Simulation summary

formula; symmetry; system; theory; electron affinity [eV]
BeZnSe2; Pna2_1, no. 33; (110) facet, ZnSe termination above ZnSe, from the bulk band edges; hybrid DFT (HSE06); 2.58